Simulation summary

formula, symmetry, system, functional, remark, result
L12 TaRh3, -, "(111) surface plane, 11.1 Å thick layer", hybrid DFT (HSE06), -, density of states within about 0.2 eV of the Fermi level 0.631 states/eV per atom
Ti3GeC, "Cmcm, #63", -, HSEsol, -, density of states within about 0.2 eV of the Fermi level 0.468 states/eV per atom
SrScPd2Al, I-4m2, "(100) surface, 6.4 Å film", TM, -, density of states within about 0.2 eV of the Fermi level 0.757 states/eV per atom
Ca2Zn3In, "Cm, #8", "(010) surface plane, 4.5 Å thick layer", DFT (r2SCAN), -, density of states within about 0.2 eV of the Fermi level 0.652 states/eV per atom
Au2Sn2Sb, "Cmc2_1, #36", "(010) surface plane, 6.3 Å thick layer", DFT (PBEsol), doubtful, density of states within about 0.2 eV of the Fermi level 0.511 states/eV per atom
PdCuZnAl, "F-43m, #216", -, BEEF-vdW, -, density of states within about 0.2 eV of the Fermi level 0.274 states/eV per atom; mean Fermi velocity 11.69 10⁵ m/s
LaRuIn4, -, "(001) thin film, slab thickness of about 15 Å, indexed in the ordered cell, In atoms nearest the surface replaced with Ga", optB88-vdW, "doubtful: the average over energy may be far from the value at the Fermi level itself, and can even change the other way", density of states within about 0.2 eV of the Fermi level 0.540 states/eV per atom
Ti3Ni2, "P4/mmm, #123", "(110) surface plane, 8.4 Å thick layer", hybrid DFT (HSE06), -, density of states within about 0.2 eV of the Fermi level 0.482 states/eV per atom
ordered Sn0.5Ge3.5C, "I-4m2, #119", "(100) surface plane, 3.7 Å thick layer", HISS, doubtful, density of states within about 0.2 eV of the Fermi level 0.198 states/eV per atom
PdGa, P213, -, r2SCAN+D3(BJ)-ATM, -, density of states within about 0.2 eV of the Fermi level 0.260 states/eV per atom
Ti4MoIr3, "I4/mmm, #139", "(100) surface plane, 6.6 Å thick layer", r2SCAN+SOC, -, density of states within about 0.2 eV of the Fermi level 0.766 states/eV per atom
Ag6Cu, "R-3, #148", "(10-11) surface plane, 14.2 Å thick layer", DFT (PBEsol), -, density of states within about 0.2 eV of the Fermi level 0.289 states/eV per atom
blue gold (AuIn2), -, "(311) surface plane, 9.9 Å thick layer", DFT (LDA), -, density of states within about 0.2 eV of the Fermi level 0.413 states/eV per atom
Ti3Ru, "Cmcm, #63", "(010) surface plane, 13.3 Å thick layer", r2SCAN+rVV10+SOC, -, density of states within about 0.2 eV of the Fermi level 0.932 states/eV per atom
ZrMnGe, -, "(001) thin film, slab thickness of about 14 Å, indexed in the ordered cell, Zr atoms nearest the surface replaced with Ta", DFT (LDA), -, density of states within about 0.2 eV of the Fermi level 0.714 states/eV per atom; spin polarisation near the Fermi level 18.39 %; largest spin moment on one atom 0.212 μB
In2GaP2As, "P-3m1, #164", -, DFT (PBEsol), -, density of states within about 0.2 eV of the Fermi level 0.468 states/eV per atom; shear modulus (Hill average) 32.69 GPa; Young's modulus (Hill average) 86.72 GPa; elastic constant C11 122.1 GPa; elastic constant C12 62.80 GPa; elastic constant C13 65.42 GPa
La2Ni3Si2, "C2/m, #12", "(001) surface plane, 11.9 Å thick layer", hybrid DFT (HSE06), -, density of states within about 0.2 eV of the Fermi level 0.476 states/eV per atom
MgPt2In, "I4/mmm, #139", "(100) surface plane, 4.2 Å thick layer", DFT (PBEsol), doubtful, density of states within about 0.2 eV of the Fermi level 0.433 states/eV per atom
Y2ZnIn, -, "(110) thin film, approximately 8 Å thick, with Cd on the outermost In sites", DFT (LDA), doubtful, density of states within about 0.2 eV of the Fermi level 0.995 states/eV per atom
Pt3Zn2, "R-3m, #166", "(0001) surface plane, 10.6 Å thick layer", BEEF-vdW, -, density of states within about 0.2 eV of the Fermi level 0.514 states/eV per atom
YbHg3, "P6_3/mmc, #194", "(0001) surface plane, 9.9 Å thick layer", DFT (PBEsol), -, density of states within about 0.2 eV of the Fermi level 0.508 states/eV per atom
MgZr, P4/nmm, "(101) surface, 8.7 Å film", DFT (r2SCAN), -, density of states within about 0.2 eV of the Fermi level 0.957 states/eV per atom
Au2Ga2Sb, "P6_3/mmc, #194", "(0001) surface plane, 12.8 Å thick layer", MGGAC, -, density of states within about 0.2 eV of the Fermi level 0.327 states/eV per atom
Ti2MoAl3, Cmmm, "(100) surface, 6.1 Å film", DFT (PBEsol), -, density of states within about 0.2 eV of the Fermi level 0.724 states/eV per atom
Ti2Ni, -, "(101) thin film, film thickness ~14 Å, {310}-oriented with respect to the parent cubic axes", DFT (PBEsol), -, density of states within about 0.2 eV of the Fermi level 0.972 states/eV per atom
VPtB, Cmcm, -, SOGGA, -, density of states within about 0.2 eV of the Fermi level 0.584 states/eV per atom
Ta2Co2Al, "P4/mbm, #127", -, DFT (r2SCAN), -, density of states within about 0.2 eV of the Fermi level 0.574 states/eV per atom
Sc3Au2Cu, P4/mmm, "(110) surface, 9.4 Å film", hybrid DFT (HSE06), -, density of states within about 0.2 eV of the Fermi level 0.661 states/eV per atom
ordered In0.6Ga0.4Te, "C2/m, #12", -, DFT (LDA), -, density of states within about 0.2 eV of the Fermi level 0.402 states/eV per atom
ScAuSn, -, "(10-10) film, about 8 Å thick (on the ordered crystal's own axes)", hybrid DFT (HSE06), -, density of states within about 0.2 eV of the Fermi level 0.449 states/eV per atom
LaBi2Sb2, "Cmcm, #63", -, DFT (r2SCAN), -, density of states within about 0.2 eV of the Fermi level 0.450 states/eV per atom
MgAgBi, -, "(110) thin film, ~12 Å thick", BEEF-vdW, -, density of states within about 0.2 eV of the Fermi level 0.232 states/eV per atom